optB88-vdW on rev-vdW-DF2 geometries predicts that an ordered monolayer of the thiol C6HF5S (R-SH → RS* + ½ H2, R = pentafluorophenyl) on clean (110) facet of NiAl (Γ = 3.46 molecules nm⁻², 2/cell) (remark: not checked against measurements) has an energy change per molecule on reaction of the gas with the uncoated surface (negative if energy is released) of -1.51 eV.
r2SCAN+rVV10 on rev-vdW-DF2 geometries gives an ordered monolayer of C6H6O (R-OH → RO* + ½ H2, R = phenyl) on bare Rh(111) (4.6 molecules per nm², 2 per cell) (remark: not checked against measurements) an energy change per molecule on reaction of the gas with the uncoated surface (negative if energy is released) of -0.75 eV and a surface work function prior to functionalisation of 5.25 eV.
optB88-vdW on rev-vdW-DF2 geometries predicts that an ordered monolayer of the thiol C11H24S (R-SH → RS* + ½ H2, R = undecyl) on clean (110) facet of RuAl (Γ = 3.99 molecules nm⁻², 1/cell) (remark: not checked against measurements; r2SCAN+rVV10's magnetism here may be an artefact) has an energy change per molecule on reaction of the gas with the uncoated surface (negative if energy is released) of -3.30 eV.
r2SCAN+rVV10 on rev-vdW-DF2 geometries gives an ordered monolayer of the phosphonic acid C4H11O3P (R-PO(OH)2 → RPO3H* + ½ H2, R = butyl) on pristine Re(0001) (Γ = 4.36 molecules nm⁻², 2/cell) (remark: not checked against measurements) an energy change per molecule on reaction of the gas with the uncoated surface (negative if energy is released) of -2.79 eV and a surface work function prior to functionalisation of 5.17 eV.